DFT results

According to PBEsol, Ni3PtGe4 [Pm, #6] has a density of states within about 0.2 eV of the Fermi level of 0.315 states/eV per atom.